Calculated properties

formula  case  functional  remark  segregation energy from its most stable site in bulk NiAl (negative if bound) [eV]
interstitial O at the asymmetric 52.2° grain boundary (3 -4 0)/(2 -11 10) (Σ75) in CsCl-type NiAl  site ranked 17 of 141 from the most stable by a learned potential, 0.81 solute atoms per nm²  RPBE  not checked against measurements; may depend on the cell's size  -1.18